First-principles data

| Formula | Case | Functional | Remark | Thermochemical threshold energy at 0 K [eV] |
|---|---|---|---|---|
| gas-phase dissociative electron attachment e⁻ + MoCl4(NCMe) → MoCl3(NCMe)⁻ + Cl | NCMe: acetonitrile | B2GP-PLYP-D3(BJ)//ωB97X-D3(BJ) | not checked against measurements | 1.33 |
| gas-phase ion-pair formation e⁻ + MoCp → Mo⁺ + Cp⁻ + e⁻ | - | B2GP-PLYP-D3(BJ)//ωB97X-D3(BJ) | not checked against measurements | 7.62 |
| gas-phase dissociative electron attachment e⁻ + SnH3(SiMe3) → SnH3⁻ + SiMe3 | - | r2SCAN-D4//ωB97X-D3(BJ) | not checked against measurements | 0.90 |
| dissociative electron attachment to gas-phase Ta(SH) giving SH⁻ and Ta | - | r2SCAN-D4//ωB97X-D3(BJ) | not checked against measurements; a ground state's spin is unsure; an atom's spin-orbit lowering may be too small | 1.41 |